PET-OMAD-S (machine-learned potential) predicts that AgGaMg2O4 (I-42m, No. 121) (remark: without LO-TO splitting) has a maximum zone-center phonon frequency (no LO-TO splitting) of 625 cm-1.